Computed values

Q: What does HSE06 on r2SCAN geometries give for a Ga atom (bonded to 4 O; 3.22 Å from the defect) at an O vacancy holding one H (charge -1; as H on metal; the missing O was bonded to 2 In and 1 Zn; nearest metals Zn at 1.7 Å, In at 1.7 Å, In at 2.3 Å, Zn at 3.2 Å and In at 3.3 Å) in amorphous InGaZnO4 of low density (5.53 g/cm³) (remark: such values missed their lab check; a learned potential made the glass; metals trap two of the electrons, and in HSE06 such forms are almost never as stable as charge +1; the sign means little, as η is near 1)?
A: The nuclear quadrupole coupling constant C_Q of ⁷¹Ga is 16.7 MHz.